Crystal & Space group & Case & Method & Remark & Substitution energy [eV] \\
\hline
NbWSe4 & P-3m1 & Mo substituting for W, 1 in 6 & MACE-MPA-0 (machine-learned potential) & doubtful: it includes the strain energy of another functional's geometry & -0.32 \\
Ge3Si7 & Cm & C substituting for Ge (site 2 of 2), 1 in 9 & SevenNet-l3i5 (machine-learned potential) & - & 1.11 \\
ordered HgS$_{0.5}$Te$_{0.5}$ & R3m & Au incorporated on the Hg sublattice (Au$_{\mathrm{Hg}}$) (next to 3 S and 1 Te), sublattice concentration 1/14 & PET-MAD-S 1.6 (machine-learned potential) & - & 0.84 \\
ordered Ta$_{0.5}$Nb$_{0.5}$C & P4/mmm & Hf incorporated on the Nb sublattice (Hf$_{\mathrm{Nb}}$), sublattice concentration 1/8 & PBEsol & - & -0.93 \\
ordered Zn$_{0.5}$Cd$_{0.5}$Ge$_{0.5}$Si$_{0.5}$O$_3$ & R3 & Ga incorporated on the Cd sublattice (Ga$_{\mathrm{Cd}}$), sublattice concentration 1/4 & PET-OMat-S (machine-learned potential) & - & 0.07 \\
KSrVO$_4$ & Pnma & Pb incorporated on the Sr sublattice (Pb$_{\mathrm{Sr}}$), sublattice concentration 1/4 & AM05 & doubtful: it includes the strain energy of another functional's geometry & 4.52 \\
ordered Sr$_{0.5}$Ca$_{0.5}$TiO$_3$ & I-42m & Pb incorporated on the Sr sublattice (Pb$_{\mathrm{Sr}}$), sublattice concentration 1/4 & PBEsol & doubtful: it includes the strain energy of another functional's geometry & 4.31 \\
ordered Zr$_{0.5}$Ti$_{0.5}$Si$_2$ & Amm2 & Ge incorporated on the Si sublattice (Ge$_{\mathrm{Si}}$) (site 4 of 4), sublattice concentration 1/20 & PBEsol & - & 0.23 \\